Computed values

| Formula | Symmetry | System | Functional | Remark | Result |
|---|---|---|---|---|---|
| Ti$_{2}$TaRu$_{3}$ | Cmmm, no. 65 | shear strain of +0.75% between the [001] and [100] directions | optB88-vdW | doubtful | density of states within about 0.4 eV of the Fermi level 0.598 states/eV per atom |
| TaVN2 | P-6 | - | r²SCAN | - | density of states within about 0.4 eV of the Fermi level 0.213 states/eV per atom |
| ZrCrN$_{2}$ | P$\bar{6}$, no. 174 | - | PBEsol | doubtful | density of states within about 0.4 eV of the Fermi level 0.405 states/eV per atom; spin polarisation near the Fermi level 8.93 %; largest spin moment on one atom 1.335 μB |
| Mo$_{3}$VS$_{7}$Se | P3m1, no. 156 | - | LDA | - | density of states within about 0.4 eV of the Fermi level 0.224 states/eV per atom; largest spin moment on one atom 0.001 μB |